Calculated properties

Calculations on Zr single atom on pristine 1H-phase MoS2 monolayer, free-standing with rev-vdW-DF2 on r2SCAN+rVV10 geometries (remark: not checked against measurements; a trap on the path costs more to leave) yield a through-plane migration barrier across the sheet from the landing site of 2.68 eV.

Calculations on Fe on Al's site in alpha-Al2O3 (R-3c) (charge +2, 3 unpaired electrons, no free-carrier scattering, 1e20 defects/cm³, averaged over directions) with r2SCAN + T-matrix and Boltzmann transport (remark: this method missed its lab check on dopants that give free carriers; leaves out scattering by the defect's spin or reorientation) yield a lattice thermal conductivity at 300 K with defect scattering from the mass difference only of 36.4 W m⁻¹ K⁻¹.

Calculations on a Zn atom (bonded to 4 O; 2.95 Å from the defect) at interstitial H (charge -1; as a hydroxyl; nearest metals Zn at 2.4 Å, Zn at 2.4 Å, Zn at 2.4 Å, Ga at 2.9 Å and Zn at 2.9 Å) in amorphous gallium-zinc oxide (1:5 Ga:Zn) with HSE06 on r2SCAN geometries (remark: such values missed their lab check; a learned potential made the glass; metals trap two of the electrons, and in HSE06 such forms are almost never as stable as charge +1) yield a ⁶⁷Zn NQCC (C_Q) of 21.8 MHz.

With transition-state theory on optB88-vdW//r2SCAN+rVV10, we obtain for bis(ethylcyclopentadienyl)ruthenium adsorbed on a full inhibitor layer of chlorotrimethylsilane (bound by SiMe3Cl → SiC3H9* + Cl*; 2.2 per nm²) on clean TiN(100) (A = 1.78 nm², P = 10 Pa) (remark: not checked against measurements; with estimated vibrations) a log10 of the equilibrium site occupancy (fraction of sites) by the intact molecule at 250 °C, neglecting reactions of -5.6.

With r2SCAN+rVV10, we obtain for RuO4 adsorbed on a-MoO3 with 4.1 OH/nm² (Mo native oxide model) (A = 1.46 nm² per cell) (remark: not checked against measurements; one patch of a glass that a learned potential made) a molecular E_ads, negative for exothermic adsorption of -0.59 eV.

Calculations on the reaction HI(g) → I(surface) + 1/2 H2(g) on I-adsorbed Ir(111) (θ = 7.9 I/nm², initially adsorbate-free surface) (surface area of 0.76 nm² per cell) with RPBE//r2SCAN+rVV10 (remark: r2SCAN+rVV10 missed its lab check) yield a mean energy of reaction for building up this coverage from zero of -0.54 eV.

With B2GP-PLYP-D3(BJ)//ωB97X-D3(BJ), we obtain for the gas-phase dissociative ionization e⁻ + Al(iPr)Cl → AlCl + iPr⁺ + 2 e⁻ (remark: not checked against measurements) a thermodynamic threshold energy at 0 K of 8.39 eV.

Calculations on the Pt–B complex (PtSi–BSi) in diamond cubic Si (Fd-3m) (net charge 0, Cs with pseudo-C3v symmetry) with PBEsol at r2SCAN's lattice yield an average B–Si bond length (3 bonds of the defect B, 64-site supercell, single k-point) of 2.075 Å.

Calculations on the reaction O-[C4H12NSi]* + Zr(NMe2)4 → O-Zr(NMe2)3* + [C4H12NSi]NMe2* (Zr(NMe2)4 = tetrakis(dimethylamido)zirconium) at a full inhibitor layer of bis(dimethylamino)dimethylsilane (bound by SiMe2(NMe2)2 + H* → SiC4H12N* + C2H7N; 2.3 per nm²), less one molecule per cell, on hydroxylated monoclinic ZrO2(-111) with 4.5 bridging OH nm⁻² (A = 1.33 nm² per cell) with ωB97M-V//r2SCAN+rVV10 (remark: not checked against measurements; other bonds change too) yield a reaction energy with the products still adsorbed, referenced to the separated reactants of 0.22 eV.

With r²SCAN, we obtain for As on Ge's site next to interstitial O in diamond-cubic Ge (Fd-3m) (at the measured lattice, charge +1, atom: As with 4 Ge at 2.44 to 2.50 Å and 1 O at 2.85 Å, part of the defect) an As Bader charge q (ground state) of -0.39 e.

Calculations on tetrakis(dimethylamido)hafnium adsorbed on a full inhibitor layer of benzotriazole (bound by benzotriazole + NH2* → C6H4N3* + NH3; 3.4 per nm²) on amorphous Si3N4, surface groups: 4.3 NH2/nm² + 4.3 NH/nm² (A = 1.16 nm², P = 10 Pa) with transition-state theory on optB88-vdW//r2SCAN+rVV10 (remark: not checked against measurements; one patch of a glass that a learned potential made; the slab has a lower form; with estimated vibrations) yield a log10 of the equilibrium site occupancy (fraction of sites) by the intact molecule at 250 °C, neglecting reactions of -7.0.

Calculations on F absorbed interstitially just under the Si-terminated (112) surface of WSi2 (tetragonal) (F in its lowest-energy position at 2.15–4.3 Å depth, 1.2 atoms nm⁻²) with rev-vdW-DF2 (remark: metastable, as a structure with a displaced host atom lies lower) yield a F height above the topmost atoms of the clean surface of -5.06 Å, a nearest F–Si separation of 1.82 Å, a nearest F–W separation of 2.16 Å and a Bader charge of the fluorine atom of -0.92 e.

With r²SCAN, we obtain for the O–P complex (O_i–P_Si) in 4H-SiC (P6_3mc) (4H polytype, charge +1, C1 symmetry, atom: the defect's O, with 1 C and 2 Si as neighbours) (remark: the defect has a further local mode, which wasn't calculated) an Einstein wavenumber ν̃_E in the stiffest direction with the remaining atoms held fixed of 1047 1/cm, a second-highest vibrational wavenumber from the single-atom partial Hessian (all other atoms frozen) of 498 1/cm and a lowest principal Einstein frequency of the atom with the rest of the lattice held fixed of 267 1/cm.

Calculations on C at the Σ5 (310)[001] symmetric tilt grain boundary in fcc Rh (1.09 solute atoms per nm²) with RPBE (remark: the same calculation in r2SCAN missed its lab check) yield an E_seg at the most stable site (reference: most stable site in bulk Rh, negative = bound) of -0.71 eV.

With PBE0-D3(BJ)//ωB97X-D3(BJ), we obtain for the gas-phase dissociative electron attachment e⁻ + Bi(vinyl) → Bi⁻ + C2H3 (remark: not checked against measurements) a thermodynamic threshold energy at 0 K of 1.06 eV.

Calculations on the reaction Si-H + H2S → Si-SH + H2 of one molecule with one Si-H bond in amorphous SiN:H containing 20 at.% hydrogen (modeled as Si44N62H26) (single representative site, d(Si–H) = 1.48 Å, attacked Si coordination: 2 H + 2 N, leaving H coordination: 1 Si) with rev-vdW-DF2 on r2SCAN+rVV10 geometries (remark: not checked against measurements; the glass is a bond-switching model; other bonds change too) yield an E(pre-reaction complex) − E(empty glass) − E(free molecule) of 0.94 eV.

Calculations on gaseous S2 (name: disulfur) with ωB97M-V without VV10//ωB97X-D3(BJ) (remark: not checked against measurements) yield a rotationally averaged electronic polarisability in the static limit of 6.11 Å3.

Calculations on the gas-phase conversion of SiH2I2 to SiHI2OCH3 via protonolysis by CH3OH with release of H2 with ωB97X-D3(BJ) yield an entropy change of the reaction at 298 K and 1 bar of -42.4 J/(mol K) and a ΔZPVE from reactants to products of -16.6 kJ/mol.

With CCSD(T)//ωB97X-D3(BJ), we obtain for the electron-impact fragmentation of PO2F gas into the cation POF⁺ and the atomic anion O⁻ (remark: not checked against measurements) a thermodynamic threshold energy at 0 K of 15.21 eV.

With rev-vdW-DF2, we obtain for CH2 adsorbed on silicon-terminated CoSi2(111) after deposition of 16.1 at./nm² of silicon (in-plane cell area 1.12 nm²) (remark: this method missed its lab check on clean surfaces) an E_f (vs. CH4(g), H2(g)) of 1.40 eV and a coverage-induced change in adsorption energy from the clean surface (positive if weaker) of 0.61 eV.

With r2SCAN-D4//ωB97X-D3(BJ), we obtain for the electron-attachment-induced cleavage of vapor-phase MoHCl3 into neutral MoHCl2 and the atomic chlorine anion (remark: not checked against measurements) a thermodynamic threshold energy at 0 K of 0.49 eV.

Calculations on (Mg, Zr)-codoped w-AlN with Mg on 4.17% and Zr on 4.17% of cation sites (zero external stress, random alloy modelled by one Al44Mg2Zr2N48 SQS) with r2SCAN+rVV10 (remark: this method missed its lab check) yield a basal-plane high-frequency permittivity ε∞,11, 3 ∥ c of 4.36 and an ε∞ parallel to c of 4.58.

With r2SCAN+rVV10, we obtain for the band of the wag of NH2 bonded to Al (3 modes per cell) at the reacting site after the step N-H* + MoO2Cl2 → N-MoO2Cl* + HCl on AlN(10-10) passivated with one NH2 group on every outermost Al and one H atom on every outermost N (in-plane cell area of 0.9 nm²) (remark: the product may have lower forms; less sure, as it couples to atoms that were held) a portion of the band attributable to the stated motion of 58 %.

With PBE0-D3(BJ)/SMD//B3LYP-D4 with no outer waters, we obtain for the aqueous conversion of [Ba(C2H6O7P2)(H2O)6] (distorted capped square antiprismatic, singlet, ligand bound by 1 alcohol OH and 2 phosphoryl O, protonated at coordinated alcohol O and phosphoryl O ×2) to [Ba(C2H6O7P2)(H2O)5] (dodecahedral, singlet, ligand bound by 1 alcohol OH and 2 phosphoryl O, protonated at coordinated alcohol O and phosphoryl O ×2) (balanced by liquid water; ligand, in any protonation state: 1-hydroxyethane-1,1-diphosphonate) (remark: not checked against measurements) a change in standard Gibbs free energy at 25 °C of -3.7 kJ/mol.